amorphous Al2O3 surface with OH at an areal density of 7.2 nm⁻², surface Al atom (bonded to 4 O, and to N of the adsorbate; 1.7 Å below the adsorbate-free surface's top heavy atom) beside intact adsorbed Mo(NtBu)2(NMe2)2, coverage 0.45 per nm²; r²SCAN+rVV10 (remark: one small patch, and a learned potential made the glass; the surface is metastable, as it has a lower form; at best metastable, as a reacted form is lower; a bond of the surface opens); minimum Al–O bond length: 1.82 angstrom; longest Al-O bond distance: 1.99 angstrom; length of the Al-N bond to the adsorbed species: 2.03 angstrom